Computed values

FeCoAl2 (space group Fm-3m), (110) surface, 8.0 Å film by PBEsol+DMFT -> maximum long-time d-shell magnetic moment in the paramagnetic phase 1.550 Bohr magnetons, largest unscreened (instantaneous) d-shell local moment 2.110 Bohr magnetons, mass enhancement factor 2.450
monoclinic HfZr₄Nb₂N₇ (space group No. 8), neutral Zr vacancy (V_Zr) (site 4 of 4), cell size N_atoms = 42 by r²SCAN -> mean outward displacement of first-shell atoms from the defect site 0.070 Å, largest atomic shift in the host crystal 0.087 Å
CuHgF5 (space group P-1) by LDA+U -> max. atomic spin moment m_s 0.985 Bohr magnetons
HfZrCN (space group P3m1) by MS-PBEl -> near-Fermi-level density of states (DOS, window half-width ≈ 0.4 eV) 0.221 states/eV per atom
ZnCd3Hg2S4Se2 (space group P1) by PBEsol+D3 (remark: doubtful: it includes the strain energy of another functional's geometry) -> ΔE_mix vs. P1 Cd₃Hg₃S₄Se₂ and P1 Zn₃Cd₃S₄Se₂ -7.350 meV atom⁻¹
orthorhombic Ti₄GeN₂ (space group No. 63), Zr-on-Ti substitution (Zr_Ti) (14-fold site), site fraction 1/24 by r²SCAN -> substitution energy 0.4 eV
trigonal HfZrN (space group No. 156), (112̄0)-oriented surface, film thickness 14.5 Å by HSE06 (remark: doubtful: it includes the strain energy of another functional's geometry) -> E_surf 2.2 J/m2
stannite Cu₂CdSnTe₄, Fe-on-Cd substitution (Fe_Cd), site fraction 1/4 by PBEsol (remark: doubtful: the moment doesn't fit the electron count, so bands are partly filled on this k-mesh) -> calculated energy of the lowest unoccupied state relative to the highest occupied state 0.000 eV
MgZnCd3STe4 (space group Cc) by PBEsol (remark: doubtful: it relaxed to a cell whose proportions differ from the given one's by over 8%) -> conduction-band effective mass 0.09 m0
monoclinic Ti₅O₂ (space group No. 15), (001)-oriented surface, film thickness 13.4 Å by LDA -> work function 3.0 eV
orthorhombic BaPbHf₂O₆ (space group No. 38), Zr-on-Hf substitution (Zr_Hf), site fraction 1/6 by r²SCAN (remark: doubtful) -> substitution energy 0.3 eV
xifengite (Fe₅Si₃), Li-on-Fe substitution (Li_Fe) (8-fold site), x_Li = 10% by PBEsol -> near-Fermi-level density of states (DOS, window half-width ≈ 0.4 eV) 0.807 states/eV per atom, electron spin polarization in an energy window around E_F -20.98 %, total spin magnetic moment of the cell 10.94 Bohr magnetons, max. atomic spin moment m_s 1.501 Bohr magnetons
Cd5S2Se3 (space group Cm), neutral S vacancy (site 2 of 2), 30-atom cell, from the pure elements by LDA -> defect formation energy 2.8 eV
HP2-SiS₂ (space group No. 14) by r²SCAN -> lattice constant a 7.379 Å, lattice parameter b 7.516 Å, c 15.05 Å, conventional unit-cell parameter β 101.9 °
hexagonal Zr₅Ge₃O (space group No. 193), neutral Zr vacancy (V_Zr) (17-fold site), cell size N_atoms = 36 by PBEsol -> near-Fermi-level density of states (DOS, window half-width ≈ 0.4 eV) 0.431 states/eV per atom
triclinic In₆AlP₅Sb₂ (space group No. 1), Ge-on-Sb substitution (Ge_Sb) (site 1 of 2), site fraction 1/4 by r²SCAN+D3(BJ) (remark: doubtful) -> total spin magnetic moment of the cell 0.317 Bohr magnetons, max. atomic spin moment m_s 0.082 Bohr magnetons
tetragonal LaAgOSe (space group No. 129), neutral Se vacancy (V_Se), 32-atom host supercell, chemical potentials taken from the elemental phases by HSE06 (remark: doubtful: it includes the strain energy of another functional's geometry) -> defect formation energy 2.4 eV
rhombohedral CsCO₃ (space group No. 167), neutral C vacancy (V_C), cell size N_atoms = 40 by MGGAC (remark: doubtful: the moment doesn't fit the electron count, so bands are partly filled on this k-mesh) -> calculated maximum gap around the Fermi energy 1.747 eV, calculated energy of the lowest unoccupied state relative to the highest occupied state 0.000 eV
Nb3W4 (space group R-3m) by mBEEF -> calculated band-gap energy 0.0 eV
monoclinic Ta₄W₃Mo₄ (space group No. 12), (110)-oriented surface, film thickness 13.3 Å by r²SCAN+SOC -> work function 4.5 eV
AlBAs2 (space group Cm), Si substituting for B (site 3 of 3), 1 in 8 by mBJ -> calculated maximum gap around the Fermi energy 0.837 eV, calculated energy of the lowest unoccupied state relative to the highest occupied state 0.000 eV
rhombohedral CoRh₃Te₄Br₄ (space group No. 160) by rVV10 (remark: doubtful: two programs disagree under rVV10) -> conduction-band effective mass 0.72 m0
cubic Ba₂SnBiO₆ (space group No. 225), neutral Ba vacancy (V_Ba), 40-atom host supercell, chemical potentials taken from the elemental phases by AM05 (remark: doubtful: it includes the strain energy of another functional's geometry) -> defect formation energy 6.4 eV
RbZn2BO3Br2 (space group R32), neutral Br vacancy, 36-atom cell by r²SCAN+D3(BJ)-ATM -> total spin magnetic moment of the cell 1 Bohr magnetons, max. atomic spin moment m_s 0.116 Bohr magnetons